First-principles data

compound  system  functional  remark  core-level Ir 4f7/2 binding energy (from the Fermi level, calibrated to one measured line) [eV]  core-level Ir 4f7/2 binding-energy shift (relative to the substrate's own line) [eV]  initial-state part of the Ir 4f7/2 shift (relative to the substrate's own line) [eV]  final-state (screening) part of the Ir 4f7/2 shift (relative to the substrate's own line) [eV]
bare Ir(111)  surface Ir atom (bonded to H and 9 Ir, and to Si of the adsorbate; 0.1 Å above the adsorbate-free surface's top heavy atom; one of 3 alike) beside reacted SiH3(NiPr2) (split into C6H14NSi (on Ir) and 3 × H (on Ir)), coverage 0.98 per nm²  r2SCAN ΔSCF on r2SCAN+rVV10 geometries  its lab check passed, but had no case like this; other products may be lower  60.50  -0.31  -0.48  0.17